ordered Ge0.5Sn2.5N4 (F-43m, no. 216), +3% uniaxial strain along [001] / SCAN (remark: doubtful) / hole effective mass (harmonic mean over directions) 0.760 mₑ
indium(III) telluride, two-dimensional (2D) nanosheet / PBE / CBM depth below vacuum 4.09 eV